Computed values

| Compound | Symmetry | Case | Method | Remark | Result |
|---|---|---|---|---|---|
| the gas-phase dissociation SeO2F → SeOF + O | - | - | PBE0-D3(BJ)//ωB97X-D3(BJ) | not checked against measurements | bond cleavage energy at 0 K 2.46 eV |
| low-density a-InGaZnO<sub>4</sub> model with ρ = 4.75 g·cm⁻³ | - | O atom (bonded to 2 In and 2 Zn; 3.58 Å from the defect) at an O vacancy holding one H (charge -1; as H on metal; the missing O was bonded to 2 In, 1 Ga and 1 Zn; nearest metals Zn at 2.1 Å, Ga at 2.2 Å, In at 2.6 Å, Ga at 3.2 Å and In at 3.2 Å) | HSE06 on r²SCAN geometries | such values missed their lab check; a learned potential made the glass; it may ionize in a larger cell; metals trap two of the electrons, and in HSE06 such forms are almost never as stable as charge +1; includes a lasting rearrangement of the glass | ¹⁷O quadrupole coupling constant (C_Q) 2.66 MHz |
| N adsorbed on clean Ir(111), coverage 5.2 nm⁻² | - | reaction 1/2 N2(g) → N(surface), 0.76 nm² surface cell | RPBE//r²SCAN+rVV10 | r2SCAN+rVV10 missed its lab check | mean reaction energy between zero coverage and this coverage 0.30 eV; interval-averaged reaction energy (coverage from 3.9/nm² to the current coverage) 0.42 eV |
| α-quartz SiO<sub>2</sub> | P3<sub>2</sub>21, no. 154 | fluorine substitutional on oxygen (F<sub>O</sub>), total magnetization (μB): 0 for q = +1, 1 for q = 0 | DFT-r2SCAN | one charge is never the lowest (negative U) | configuration-coordinate difference ΔQ between the q = +1 and q = 0 equilibrium geometries 6.20 amu^½ Å; maximum ionic displacement between the +1 and 0 charge states 0.93 angstrom |
| amorphous In-Ga-Zn oxide (In:Ga:Zn = 5:1:6) | - | In atom (bonded to 5 O at 2.09 to 2.48 Å), defect-free, quenched sample 4 | r²SCAN with semicore states | such values missed their lab check, which had only other elements; a learned potential made the glass | ¹¹⁵In nuclear quadrupole coupling constant (C_Q) 217 MHz |
| MoF6 adsorbed on hydroxylated anatase TiO2(001), with 4.7 terminal OH per nm² | - | coverage 0.78 per nm², reacted: split into MoOF5 (with O from the surface, on Ti) and F (on Ti), 1 Mo-F bond opened | RPBE-D3//r²SCAN+rVV10 | not checked against measurements; the real surface's reconstruction is left out; other products may be lower | reactive chemisorption energy, gas-phase reference (negative = exothermic) -1.67 eV |
| ZrI<sub>4</sub> on an otherwise clean Cu(111) surface | - | associative (non-dissociative) adsorption at 1.14 nm⁻² | r²SCAN+rVV10 | - | shortest Zr(adsorbate)-Cu(surface) bond length 2.40 angstrom; shortest I(adsorbate)-Cu(surface) bond length 2.70 angstrom; largest change in I–Zr bond distance upon adsorption 0.251 angstrom |
| reaction BClBr<sub>2</sub>(g) + e⁻ → BClBr⁺(g) + Br⁻(g) + e⁻ | - | - | r²SCAN-D4//ωB97X-D3(BJ) | not checked against measurements | thermodynamic threshold (T = 0 K) 8.17 eV |
| Ni<sub>2</sub>SbTe<sub>2</sub> | P6<sub>3</sub>/mmc, no. 194 | r2SCAN-relaxed structure | LAK + Boltzmann transport with a constant mean free path | not checked against measurements; without dispersion, so weakly bound layers or chains may lie too far apart | orbital MR (B ⊥ I, Bλ = 100 T nm, three-axis average) 1.5 %; orbital MR (B ⊥ I, Bλ = 1000 T nm, three-axis average) 45 %; longitudinal orbital magnetoresistance Δρ/ρ at Bℓ = 100 T nm, averaged over three axes 0.43 %; longitudinal orbital magnetoresistance Δρ/ρ at Bℓ = 1000 T nm, averaged over three axes 5.5 % |
| clean Mo(110) | - | C atom (bonded to 3 H and C) of intact adsorbed SiMe3(OEt), areal coverage of 0.89 per square nanometer | RPBE ΔSCF on r²SCAN+rVV10 geometries | not checked against measurements | core-level C 1s binding-energy shift (relative to C bonded to 3 H and C in gaseous SiMe3(OEt), after adding the adsorbate-free surface's work function) -0.83 eV |
| clean RuAl(110) slab | - | Si atom (in BrSi; bonded to Br, and to 2 Ru of the surface) of reacted SiBr4 (split into BrSi (on Ru), 2 × Br (on Al and Ru) and Br (on Ru)), areal coverage of 1.00 per square nanometer | r²SCAN ΔSCF on r²SCAN+rVV10 geometries | not checked against measurements; other products may be lower | Si 2p3/2 chemical shift from silicon bonded to 4 Br in the free SiBr<sub>4</sub> molecule, vacuum-referenced by adding the adsorbate-free surface's work function -5.25 eV; initial-state component of the Si 2p3/2 XPS chemical shift with respect to Si coordinated by 4 Br in gaseous SiBr<sub>4</sub>, after addition of the adsorbate-free substrate's work function -2.29 eV; screening contribution ΔE<sub>scr</sub> to the Si 2p3/2 XPS shift from Si with 4 Br nearest neighbours in SiBr<sub>4</sub> vapour, after adding the surface's pre-adsorption work function -2.96 eV |
| gaseous Ga(acac) | - | name: (acetylacetonato)gallium | ωB97M-V//ωB97X-D3(BJ) | - | ΔE<sub>relax</sub> (cation, neutral geometry → cation geometry) -0.68 eV |
| amorphous In-Ga-Zn-O (In:Ga:Zn = 5:1:3) | - | O atom (of a hydroxyl; neighbours In at 2.20 Å (which has 6 O), In at 2.29 Å (5 O); H at 0.982 Å; 0.98 Å from the defect) at interstitial H (charge -1; as a hydroxyl; nearest metals In at 2.5 Å, In at 2.6 Å, In at 2.6 Å, In at 2.7 Å and Zn at 3.4 Å) | r²SCAN ΔSCF | a learned potential made the glass; it may ionize in a larger cell; metals trap two of the electrons, and in HSE06 such forms are almost never as stable as charge +1; includes a lasting rearrangement of the glass; without the cell's charged background, about 0.2 eV higher per unit of positive charge | O 1s core-level shift (CLS) from the mean O binding energy in the pristine film 0.91 eV |
| amorphous In-Ga-Zn oxide (In:Ga:Zn = 1:4:1) | - | O vacancy (charge +1; the missing O was bonded to 2 Ga; nearest metals Ga at 1.9 Å, Ga at 2.4 Å, Zn at 2.7 Å, Ga at 2.9 Å and Zn at 3.0 Å) | LAK on r²SCAN geometries | not checked against measurements; a learned potential made the glass; this form is never the stable one in HSE06 | square root of the second central moment of the full EPR spectrum due to In, Ga and H hyperfine interactions 101.9 mT; RMS field spread σ<sub>B</sub> of the whole In, Ga and H EPR hyperfine pattern about its center of gravity (largest single-nucleus contribution excluded) 14.1 mT; spin participation ratio (as a fraction of a cell of about 170 atoms) 0.032 |
| mono-Cl-terminated Si(111), one Cl per top-layer Si | - | etch step H(g) → H (on the site's own Si), with the surface's Si-Si (the named bond) parted (the first reaction of H• near the Si-Si back bond of (*Si)2SiCl2; once the site has reacted with 1 Cl2), 1.15 nm² surface cell | r²SCAN+rVV10 | this method missed its lab check on barriers; an adsorbed atom starts beneath the surface; another bond may react more easily; includes the strain of a crowded layer; its electronic state is in doubt; semilocal DFT tends to lower or remove radicals' barriers; the path was followed in a higher electronic state | reverse reaction barrier 2.57 eV |
| Si<sub>0.5</sub>Ge<sub>0.5</sub>(100) (2×1) reconstruction with one H on each atom of the dimers | - | etch step (*Ge)2(*SiH)GeH + H2O(g) → (*Ge)2GeH(OH) + *SiH2 (H2O breaking the Ge-Si dimer bond), 1.22 nm² surface cell | r²SCAN+rVV10 | one random arrangement of the alloy | d(Ge–O) of the new bond in the product 1.80 angstrom; d(Si–H) of the new bond in the product 1.48 angstrom |
| SrTiO<sub>3</sub> with an amorphous structure | - | reaction Ti-O + H2O → Ti-OH + H-O of one molecule with one Ti-O bond, one typical site, d(Ti–O) = 1.87 Å, ∠Ti–O–X = 89°, 91° and 136° to this bond, attacked Ti coordination 4 O, leaving O coordination 2 Ti + 2 Sr | PBE0-D3(BJ) on r²SCAN+rVV10 geometries | barely checked against measurements; a learned potential made the glass; other bonds change too; probably about 0.2 eV too low, to judge by coupled cluster on molecules; the search is unsure in glasses with a metal; includes the molecule's move from another atom, where it may react more easily; leaves out any barrier to the bond's final parting; a higher saddle may lie on the way | transition-state energy above the molecule's lowest state beside the bond 0.46 eV |
| Rh dissolved interstitially in amorphous silicon nitride SiN:H with 20% H | - | Fermi level at the middle of the band gap | PBEsol on r²SCAN geometries | not checked against measurements; the glass is a bond-switching model; no lower charge was tried | thermodynamically stable charge state -1 e |
| monoclinic HfO2 | P21/c | Nb on Hf's site, net spin 1 μB at charge 0 and 2 μB at charge -1 | DD-r²SCAN + one-dimensional multiphonon theory with HSE06 coupling | such values missed their lab check badly, and real capture can be far faster | σ<sub>n</sub> (direct multiphonon, 300 K, q = 0) 9.1e-17 cm² |
| CoSi2 | Fm-3m | Ru migration by the vacancy mechanism, on Co's site, paired with a vacancy of Co | optB86b-vdW on r²SCAN geometries | not checked against measurements; an upper bound; activation energies built on it missed their lab check | barrier to long-range 3D migration 2.15 eV; peak energy of the highest impurity–vacancy exchange step, measured from the most strongly bound impurity–vacancy pair 2.15 eV |
| non-crystalline SiCN hydrogenated to 39 at.% H (cell formula Si<sub>36</sub>N<sub>22</sub>C<sub>28</sub>H<sub>54</sub>) | - | reaction Si-C + HCl → Si-Cl + H-C of one molecule with one Si-C bond, average of 3 typical bonds | rev-vdW-DF2 on r²SCAN+rVV10 geometries | the same calculation in r2SCAN+rVV10 missed its lab check on reaction energies; the glass is a bond-switching model; many such bonds gave no path | reaction energy relative to the gas-phase molecule and the pristine glass (negative = exothermic) 0.39 eV |
| oxygen transfer from adsorbed MoOCl to the Si-terminated (10-11) surface of hexagonal MoSi<sub>2</sub> to form adsorbed MoCl | - | - | rev-vdW-DF2 | this method puts whole depositions too far uphill | energy of reaction with all species adsorbed separately -0.01 eV |
| 3C-SiC | - | boron substitutional on silicon (B<sub>Si</sub>), 3C polytype, charge 0, spin 1/2, about C3v symmetry, nucleus: C with 1 B at 1.65 Å and 3 Si at 1.91 Å, 3.12 Å from the atom with the most spin, mean of 3 alike | DD-PBE0 on HSE06 geometries | - | isotropic ¹³C hyperfine coupling constant 7.66 MHz; axial component b of the carbon-13 hyperfine tensor (A∥ = a + 2b) 3.89 MHz; Voronoi spin population of the atom 0.034 electrons |
| Zn-for-Ta substitution in amorphous Ta<sub>50</sub>Si<sub>20</sub>N<sub>30</sub> | - | averaged over sites | PBEsol on r²SCAN geometries | not checked against measurements; a learned potential made the glass; some hops differ from the host atom's; sites were chosen for an easy hop of the host's atom | energy gained on bringing a Ta vacancy from far away to a neighbouring site 0.15 eV |
| reaction SnH<sub>2</sub>F<sub>2</sub>(g) → SnH<sub>2</sub>F(g) + F(g) | - | - | B2GP-PLYP-D3(BJ)//ωB97X-D3(BJ) | not checked against measurements | bond cleavage energy at 0 K 5.03 eV |
| AlHBr2 adsorbed on W(110) | - | - | r²SCAN+rVV10//rev-vdW-DF2 | the same calculation in rev-vdW-DF2 missed its lab check on binding energies; some starts fell apart, so it may be short-lived | Gibbs free energy change on adsorption (harmonic) at 200 °C and 10 Pa -2.05 eV; Gibbs free energy change on adsorption (harmonic) at 300 °C and 10 Pa -1.78 eV; Gibbs free energy change on adsorption (harmonic) at 400 °C and 10 Pa -1.52 eV |
| Ga single atom on free-standing 1L h-BN with a 5-7-7-5 Stone-Wales defect | - | binding site reached from above the sheet | r²SCAN+rVV10 | the atom heals the defect | Ga Bader charge 0.32 e; local magnetic moment on the Ga atom from Hirshfeld partitioning 0.42 Bohr magnetons; total magnetic moment 1 Bohr magnetons; shortest Ga–B distance d<sub>min</sub> 2.49 angstrom; shortest Ga–N distance d<sub>min</sub> 2.56 angstrom |
| interstitial H at the interface between SiO<sub>2</sub> and Si<sub>0.5</sub>Ge<sub>0.5</sub>(001) strained to the Si lattice | - | 2.1 Å into the Si0.5Ge0.5 from interface 1, bonded to 2 Si at charge +1, bonded to 1 Si at charge -1, Fermi level at the VBM of Si0.5Ge0.5, against H2 molecules | DFT-r2SCAN | one site in one model; its depth differs with its charge; not checked against measurements | defect formation energy in charge state -1 1.30 eV |
| NiH(CH<sub>2</sub>CHCH<sub>2</sub>)···AlH<sub>2</sub>(CH<sub>2</sub>CHCH<sub>2</sub>) product complex formed by gas-phase ligand exchange between Ni(CH<sub>2</sub>CHCH<sub>2</sub>)<sub>2</sub> and AlH<sub>3</sub> | - | spin-zero state | ωB97X-D3(BJ) | - | Ni–C distance (bond broken in the reaction) 3.19 angstrom; Mayer bond order (MBO) of the Ni–C bond cleaved during the reaction 0.07; Al–H distance (bond broken in the reaction) 1.77 angstrom; Mayer bond order (MBO) of the Al–H bond cleaved during the reaction 0.48; d(Ni–H) for the bond formed by the reaction 1.57 angstrom; Ni-H MBO (bond formed on reaction) 0.45 |
| non-crystalline In-Zn oxide of metal composition In:Zn = 1:3 | - | O atom (neighbours In at 2.06 Å (which has 6 O), In at 2.07 Å (4 O), In at 2.25 Å (6 O); 2.73 Å from the defect) at an O vacancy (charge +1; the missing O was bonded to 1 In and 3 Zn; nearest metals In at 1.9 Å, Zn at 2.2 Å, Zn at 2.5 Å, Zn at 2.5 Å and In at 3.3 Å) | LAK on r²SCAN geometries | not checked against measurements; a learned potential made the glass; it may ionize in a larger cell; this form is never the stable one in HSE06 | ¹⁷O Fermi contact term -69.6 MHz; smallest-magnitude principal component of the oxygen-17 hyperfine interaction -60.9 MHz; principal value of A(¹⁷O) with the second-largest magnitude -61.3 MHz; largest-magnitude principal value of the ¹⁷O hyperfine tensor -86.5 MHz |
| B1-phase Al<sub>0.67</sub>Sc<sub>0.33</sub>N with In occupying 4.17% of cation sites | - | zero external stress, random alloy modelled by one Al<sub>30</sub>Sc<sub>16</sub>In<sub>2</sub>N<sub>48</sub> SQS | DFT-PBEsol | not checked against measurements | a lattice parameter 4.240 angstrom |
| zinc-blende GaAs | F-43m | Pd on Ga's site, charge -1, no free-carrier scattering, 1e20 defects/cm³ | r²SCAN + T-matrix and Boltzmann transport | this method missed its lab check on dopants that give free carriers; the defect's scattering is probably a little low; rough, as its electronic state depends on the k-points; rough, as an atom is too loosely held to be harmonic; sensitive to a small gap between the defect's levels | mean inverse phonon lifetime at 0.5 THz from defect-induced force-constant changes alone 0.15 ns⁻¹; mean inverse phonon lifetime at 1 THz from defect-induced force-constant changes alone 17 ns⁻¹; mean inverse phonon lifetime at 1.5 THz from defect-induced force-constant changes alone 48 ns⁻¹; mean inverse phonon lifetime at 2 THz from defect-induced force-constant changes alone 76 ns⁻¹; mean inverse phonon lifetime at 3 THz from defect-induced force-constant changes alone 55 ns⁻¹; mean inverse phonon lifetime at 4 THz from defect-induced force-constant changes alone 11 ns⁻¹ |